{"compound": "monoclinic AlNbO4", "system": "Sn incorporated on the Al sublattice (Sn_Al), 1 out of 6", "method": "HISS", "theoretical widest gap near the Fermi level [eV]": 3.943, "theoretical gap between filled and empty levels [eV]": 2.170, "net spin moment of the cell [μB]": 1, "largest spin moment on one atom [μB]": 0.458}
{"compound": "Ag1 Au1 K2 Te4 Zr1", "space_group": "C222", "method": "BLYP", "volume [Å³/atom]": 37.6}